{"compound": "Al2ZnMo", "space_group": "No. 139", "method": "GGA-PBEsol", "remark": "doubtful", "resistivity from phonons at 300 K (in the basal plane) [μΩ cm]": 14.48, "resistivity from phonons at 300 K (along c) [μΩ cm]": 17.86, "electron-phonon coupling constant λ": 0.079, "electrons' mean free path at 300 K [nm]": 42.49}
{"compound": "Pd7Fe2", "space_group": "No. 69", "method": "EAM (force field)", "volume [Å³/atom]": 14.1}
{"compound": "PdCs2H6", "space_group": "No. 225", "method": "DFT-LDA", "calculated band gap [eV]": 3.08}
{"compound": "Cd4SbAsCl2", "space_group": "I-4", "method": "GGA-PBEsol", "energy of formation [eV/atom]": -0.36}